Calculated properties

* Sc4GeO8 (C2/m): HSE06 hybrid DFT calculated band-gap energy 5.20 eV
* HfCr3Zn2N2 (Cm): HSE06 hybrid DFT calculated band-gap energy 0.00 eV
* BaCu2Te2 (Pnma): DFT (PBEsol) calculated band-gap energy 0.43 eV
* Ba₅Sr₄Mg (P4/mmm, no. 123), (110) face, 12.3 Å thick: HSE06 hybrid DFT calculated band-gap energy 0.00 eV
* Sr₂Ni₃, (100) slab, slab thickness of about 8 Å: HISS calculated band-gap energy 0.00 eV
* Mo₂GeSi₃ (P4mm, no. 99): r2SCAN meta-GGA calculated band-gap energy 0.00 eV
* GaAlPSb (Cm, no. 8), (010) face, 10.2 Å thick: HISS calculated band-gap energy 1.61 eV
* CsClF2 (Pnnm): HSE06 hybrid DFT calculated band-gap energy 5.92 eV